Calculated properties

Q: What does HSE06 + spin-orbit coupling give for electrons in SrTiSiO5 [C2/c]?
A: The S (300 K, doping 1e+18 cm⁻³) is -712 μV K⁻¹, the S (300 K, doping 1e+19 cm⁻³) is -514 μV K⁻¹, the S (300 K, doping 1e+20 cm⁻³) is -317 μV K⁻¹ and the S (300 K, doping 1e+21 cm⁻³) is -129 μV K⁻¹.